First-principles data

Crystal  Space group  Case  Method  Remark  Result
B3 Nb2 (001)  Cmcm, no. 63  9.3-Å-thick slab  vdW-DF-C09  -  density of states within about 0.2 eV of the Fermi level 0.309 states/eV per atom
Mo2 S3 Te1  Pmc2_1, no. 26  2D sheet, 2 monolayers  rVV10  -  cleavage energy 0.5 J/m²
Al6 As6 Ga1 P1  R3m, no. 160  neutral P_Al center (site 5 of 6), 42-atom simulation cell, with respect to the elemental phases  LDA  doubtful: it includes the strain energy of another functional's geometry  defect formation energy 2.7 eV
Cl6 Li2 Rb1 Y1  R-3, no. 148  -  HISS  doubtful  mean electron mass 1.90 electron masses
Cr1 Ir7  Fm-3m, no. 225  -  PBEsol+DMFT  -  largest lasting moment of a d shell in the paramagnet 1.435 μB; largest instantaneous moment of a d shell 2.491 μB
La1 Pd4 Sn6  -  slab model of the (001) surface, thickness: approx. 10 Å, indexing: ordered cell, substitution: Ge for outermost Sn  HSE06  doubtful  work function 4.6 eV
Al3 In4 Sb7  Imm2, no. 44  neutral v_In center (site 2 of 2), 28-atom simulation cell, with respect to the elemental phases  r²SCAN+D3(BJ)-ATM  doubtful  defect formation energy 2.9 eV
L12 Fe3Ge (311)  -  6.5-Å-thick slab  r2SCAN  -  net moment 2.0 μB per atom
AgBr3  R-3m  (11-20) surface, 12.5 Å film  revTPSS  doubtful: it includes the strain energy of another functional's geometry  surface energy 0.1 J/m²
C5 Nb2 Ti3 (100)  C2/m, no. 12  4.4-Å-thick slab  PBEsol  -  density of states within about 0.2 eV of the Fermi level 0.645 states/eV per atom
cubic spinel zinc gallium oxide  -  Hf_Ga center, site fraction 1/8  HSE06  -  substitution energy -1.6 eV
Nb1 P2 Ta1 Ti4  Amm2, no. 38  -  r²SCAN+D3(BJ)  -  density of states within about 0.4 eV of the Fermi level 0.643 states/eV per atom; energy of mixing from Ti2TaP and Ti2NbP in the Cmcm structure 0.099 meV/atom